adsorbate-free W(110), surface W atom (bonded to H and 10 W, and to C of the adsorbate; 0.1 Å above the adsorbate-free surface's top heavy atom; one of 2 alike) beside reacted SiH3(NiPr2) (split into C6H16NSi (on W) and H (on W)), surface concentration Γ = 0.88 nm⁻² | r2SCAN+rVV10 (remark: other products may be lower) | d_W-H: 1.89 Å | minimum bond distance r_min(W–W): 2.69 Å | largest bond length d(W–W): 3.23 Å | W–C(ads) bond length: 2.29 Å